cyclo[C(CHCH3)CHCHCHCH] adsorbed on Al-terminated Ni2Al3(10-11) by RPBE//rev-vdW-DF2 (remark: the same calculation in rev-vdW-DF2 missed its lab check on binding energies) => ΔG_ads (harmonic approximation, 200 °C, 10 Pa) -0.16 eV, ΔG_ads (harmonic approximation, 300 °C, 10 Pa) 0.13 eV, ΔG_ads (harmonic approximation, 400 °C, 10 Pa) 0.42 eV
HI on θ-CuAl₂(101), Al/Cu termination by optB88-vdW//rev-vdW-DF2 (remark: the same calculation in rev-vdW-DF2 missed its lab check on binding energies; some starts fell apart, so it may be short-lived) => ΔG_ads (harmonic approximation, 200 °C, 10 Pa) 0.69 eV, ΔG_ads (harmonic approximation, 300 °C, 10 Pa) 0.90 eV, ΔG_ads (harmonic approximation, 400 °C, 10 Pa) 1.10 eV